* Hf on Ga's site near the interface of amorphous HfO2 on amorphous InGa3Zn2O8, 2.8 Å into the amorphous InGa3Zn2O8 from interface 1: r2SCAN (remark: one site in one model; shallow levels aren't counted; includes a wider rearrangement of the stack) only stable charge state within the gap of amorphous InGa₃Zn₂O₈ 1 e
* interstitial H atom in the vicinity of the a-Al₂O₃/a-InGa₃Zn₂O₈ interface, 1.3 Å into the amorphous InGa3Zn2O8 from interface 2, bonded to 1 O at charge +1, bonded to 1 Ga + 1 In at charge -1: HSE06 (remark: one site in one model; shallow levels aren't counted) only stable charge state within the gap of amorphous InGa₃Zn₂O₈ 1 e